First-principles data

ordered Sc0.375Ga0.625N (I-4m2, No. 119) | PBEsol | one-third of the trace of the high-frequency dielectric tensor: 6.520 | photon energy at which the absorption coefficient reaches 10 μm⁻¹: 3.503 eV | reflectance at 589 nm: 22.47 % | n(589 nm): 2.802 | extinction coefficient at 589 nm: 0.000 | n(193 nm): 1.962
MgPb5S2Se4 (P-1, No. 2), neutral Se on the Pb site (next to 2 S and 4 Se), 36-site supercell | PBEsol | average nearest-neighbor outward relaxation at the defect site: -0.005 Å | maximum change in position of a host atom: 0.318 Å
CaAuInGa (Cmc2_1, No. 36) | MS1 (remark: doubtful: it includes the strain energy of another functional's geometry) | heat of formation: -0.63 eV/atom
kesterite copper zinc tin selenide (I-4, No. 82), Mo dopant on a Cu site (site 1 of 2), 1 in every 8 substituted | r2SCAN | energy of substitution: 2.45 eV